Calculated properties

PET-OMat-S (machine-learned potential) gives a sheet of Cr3PtSe8 (remark: doubtful: the cell and its end members may not have kept one structure) an E_mix (reference: CrSe2 and PtSe2 sheets of the same type) of 20.41 meV/atom. r2SCAN predicts that a sheet of CrPt3Se8 (remark: not the ground state; doubtful: it includes the strain energy of another functional's geometry) has an E_mix (reference: CrSe2 and PtSe2 sheets of the same type) of 34.59 meV/atom.